Formula & Symmetry & Functional & Calculated band gap E$_g$ [eV] \\
\hline
K$_2$Zr$_3$N$_4$Te & P4/nmm & hybrid DFT (HSE06) & 0.84 \\
Cu2Ni3Mo2O10 & R-3m & r2SCAN+U & 1.81 \\